Simulation summary

According to r2SCAN+rVV10, a Sn atom (bonded to 4 Cl, and to O of the surface) of intact adsorbed SnCl4 on a-Al2O3 with OH coverage of 7.2 nm⁻² (surface coverage 0.90 nm⁻²) (remark: one small patch, and a learned potential made the glass; the surface is metastable, as it has a lower form) has a minimum Sn–Cl bond length of 2.34 Å, a longest Sn–Cl bond length of 2.39 Å, a length of the Sn-O bond to the substrate of 2.20 Å and a z coordinate relative to the highest non-hydrogen atom of the slab without adsorbate of 0.1 Å.